the GaClI + Cl⁺ + 2e⁻ channel in the electron ionization of gas-phase GaCl2I was studied in B2GP-PLYP-D3(BJ)//ωB97X-D3(BJ) (remark: not checked against measurements), where its 0 K thermochemical limit for the reaction equals 16.89 eV.
Within ωB97M-V//r²SCAN+rVV10, the reaction Al* + 3 F* + C2H6(g) → Al vacancy + AlF2(C2H5)(g) + HF(g) at a top Al atom (originally bonded to 3 O and 3 F) on fluorine-passivated α-Al2O3(0001) with 15.3 fluorine atoms per nm² (surface unit cell of 1.37 nm²) (remark: r2SCAN+rVV10 missed its lab check on which materials etch) is found to have a ΔE_rxn per atom removed (overall reaction) of 6.46 eV.
A Zn atom (bonded to 4 O at 1.91 to 2.03 Å) in a-In–Ga–Zn–O with cation ratio In:Ga:Zn = 1:4:1 (defect-free, melt-quenched sample 1) was studied in r2SCAN meta-GGA (remark: such values missed their lab check; a learned potential made the glass), where its ⁶⁷Zn quadrupole coupling C_Q (eQV_zz/h) equals 26.0 MHz and its quadrupolar asymmetry parameter η_Q equals 0.43.
The reaction HfCp2Cl2 → Hf(C5H5)2Cl* + Cl* (HfCp2Cl2 = dichlorobis(cyclopentadienyl)hafnium) on Cu2O(100) model of the Cu native oxide, with 5.6 bridging OH sites per nm² (1.43 nm² surface unit cell) was studied in rev-vdW-DF2//r²SCAN+rVV10 (remark: not checked against measurements), where its energy of the adsorbed products relative to the separated reactants, with surface annealing equals -0.92 eV.
Within HSE06 hybrid DFT, a Si dangling bond (three Si back bonds) near the interface of Hf0.5Zr0.5O2/SiO2/Si(001) (depth 0.7 Å in the Si, lower (001) face against SiO2, interface 4) (remark: one site in one model) is found to have a net spin moment, q = 0 of 1 Bohr magnetons, a minimum bond length at the Si atom (Si–Si bond), charge state 0 of 2.328 Å, a net atomic charge on the Si atom from IAO population analysis, charge state 0 of -0.05 e and a Hirshfeld spin population of the most spin-polarized atom, Si, charge state 0 of 0.55 Bohr magnetons.
the aqueous cleavage of the Si-O bond of Si(OH)2F-OSi(OH)3 (a cluster model of SiO2) by HO2⁻ (keeping its O-O bond) (3 further explicit waters, etchant at 1 mol/L, associative path) was studied in LC-ωPBE-D3(BJ)/SMD//B3LYP-D4 (remark: this method missed its lab check), where its Gibbs free energy of the reactant complex relative to the separated reactants at 25 °C equals -27.7 kJ/mol, its free energy of the Si–O bond-forming transition state TS1 relative to the isolated reactants at 25 °C equals 4.0 kJ/mol, its Gibbs free energy of the intermediate (adduct) relative to the separated reactants at 25 °C equals -25.7 kJ/mol, its Gibbs free energy of TS2 (Si–O bond cleavage) relative to the separated reactants at 25 °C equals 28.1 kJ/mol and its ΔG_PC relative to isolated reactants (T = 25 °C) equals -17.1 kJ/mol.
Within PBE0-D3(BJ)//ωB97X-D3(BJ), the gas-phase DEA reaction SF2Br + e⁻ → SFBr⁻ + F (remark: not checked against measurements) is found to have a 0 K thermochemical limit for the reaction of 0.22 eV.
Within RPBE, a regular Si-N bond near the interface of Si3N4 on Si(001) (0.5 Å into the Si from interface 1, total charge 0, reaction: Si-N + H2O → Si-OH + H-N) (remark: one path at one site in one model; the start is hardly a minimum; not checked against measurements) is found to have a forward activation energy of 0.02 eV and a reaction energy (negative = exothermic) of -0.49 eV.
Interstitial N paired with Ti substituting for Ir in Ir (Fm-3m) (3.22 Å pair in a 108-site cell, 2 host atoms common to both first shells, N–Ir coordination number 4) was studied in r2SCAN meta-GGA, where its change in total relaxation volume on association of the two defects equals 0.1 Å^3, its maximum host-atom displacement equals 0.24 Å, its Bader charge on Ti equals 1.58 e, its nearest Ti–Ir separation equals 2.69 Å, its off-center displacement of Ti equals 0.03 Å and its Bader charge on N equals -0.86 e.
ZrO2 (Pca2₁) doped with Sn at 3.12% of the cation sublattice (stress-free, single Zr31SnO64 special quasirandom structure, collective polarization reversal through the nonpolar tetragonal intermediate) was studied in DFT-LDA (remark: not checked against measurements), where its ferroelectric switching barrier equals 37.1 meV per formula unit, its ΔE(reversed − initial), same dopant site occupancy equals 0.0 meV per formula unit and its switched charge density along c divided by two (P_s) equals 55.7 μC/cm2.
Within HSE06 on r²SCAN geometries, an O atom (bonded to 1 In, 1 Ga and 2 Zn; 2.54 Å from the defect) at an O vacancy holding two H (charge +2; as one H on metal and a hydroxyl; the missing O was bonded to 2 Ga and 1 Zn; nearest metals Ga at 1.8 Å, Zn at 2.0 Å, Ga at 2.7 Å, Zn at 3.1 Å and Zn at 3.6 Å) in a-InGaZnO4 at a low density of 5.24 g/cm³ (remark: such values missed their lab check; a learned potential made the glass) is found to have a C_Q (e²qQ/h) of ¹⁷O of 1.12 MHz.
The B step (close-packed, with a triangular microfacet) on the (111) surface of Cu (Fm-3m) (unreconstructed, one layer high, from the vicinal (775) surface with terraces 13.8 Å wide) was studied in DFT (PBEsol), where its decrease in step formation energy per step period upon structural relaxation equals 42 meV, its excess broken bonds over the flat terrace per repeat unit of the step edge (bond length ≤ 3.03 Å) equals 2, its unit cell length along the step edge equals 2.52 Å and its ledge height equals 2.06 Å.